Computed values

crystal  space group  theory  remark  enthalpy of mixing ΔH_mix with respect to pure Fm-3m silver and Fm-3m cobalt [meV per atom]
intermetallic Co3Ag  No. 221  r²SCAN  doubtful: it includes the strain energy of another functional's geometry  323.8